DFT results

When ordered SrHf0.25Ti0.75O3 in Cmmm is calculated with r2SCAN, the ρ is 5.76 g/cm3. We ran r2SCAN on Cr4InCoSe8 in F-43m and found that its ρ is 5.57 g/cm3. We ran r2SCAN on NiUC2 in P4/nmm and found that its ρ is 11.8 g/cm3. We ran r2SCAN on FeMnCoS4 in P4122 and found that its ρ is 4.14 g/cm3. We ran r2SCAN on MoBaO4 in Pnma and found that its ρ is 4.82 g/cm3. Experimentally, MoBaO4 (scheelite, I41/a) has a density of 4.87 g/cm³ (X-ray density, X-ray diffraction). When UAuRbTe3 in Cmcm is calculated with r2SCAN+rVV10, the ρ is 7.50 g/cm3. We ran r2SCAN+rVV10 on BiSn2In in Fm-3m (remark: elastically unstable) and found that its ρ is 8.40 g/cm3. We ran r2SCAN on Ag3Sb4F24 in I-43d and found that its ρ is 4.47 g/cm3. When SrCu4As3 in P4/mmm is calculated with r2SCAN, the ρ is 6.80 g/cm3. When Ru3NiP2 in Pmc21 is calculated with r2SCAN (remark: elastically unstable), the ρ is 9.31 g/cm3. We ran r2SCAN+U on SrFeAs2O8 in C2/m and found that its ρ is 4.38 g/cm3. We ran r2SCAN on Al8Fe4Np in I4/mmm and found that its ρ is 5.88 g/cm3.